Calculated properties

K1 Na1 Pd1 S2 (Cmc21), (010) surface plane, 5.5 Å thick film / DFT (r2SCAN) / E_surf 0.45 J m-2
La1 N1 P1 Rh1 (P4/nmm), (100) surface plane, 7.8 Å thick film / DFT (r2SCAN) / E_surf 1.47 J m-2
La2AgCu (P4/mmm), (110) surface, 5.2 Å film / DFT (PBEsol) / E_surf 0.90 J m-2
Sc2C (P-3m1), (11-20) surface, 8.2 Å film / hybrid DFT (HSE06) (remark: doubtful: it includes the strain energy of another functional's geometry) / E_surf 1.71 J m-2
Ba2AuSb (Fm-3m), (110) surface, 11.5 Å film / PBEsol+D3 (remark: doubtful: it includes the strain energy of another functional's geometry) / E_surf 0.72 J m-2
Au1 In4 Ni1 (P4/mmm), (101) surface plane, 7.3 Å thick film / DFT (PBEsol) / E_surf 0.82 J m-2
Nb7Ir6 (R-3m), (10-11) surface, 8.9 Å film / PET-OMAD-S (machine-learned potential) / E_surf 2.69 J m-2
La3 Pd1 Zn1 (C2/m), (110) surface plane, 10.4 Å thick film / DFT (PBEsol) / E_surf 1.00 J m-2
Al3 Ir2 Pd1 Zr3 (P-62m), (10-10) surface plane, 18.5 Å thick film / DFT (PBEsol) / E_surf 2.34 J m-2
As2 La2 Pt1 (P63/mmc), (10-10) surface plane, 11.3 Å thick film / PET-OMat-S (machine-learned potential) / E_surf 1.15 J m-2
β-AgGaO2, (010) surface plane, 14.2 Å thick film / hybrid DFT (HSE06) / E_surf 1.05 J m-2
stannite Cu2CdGeSe4 (I-42m), (100) surface plane, 14.3 Å thick film / DFT (PBEsol) / E_surf 0.69 J m-2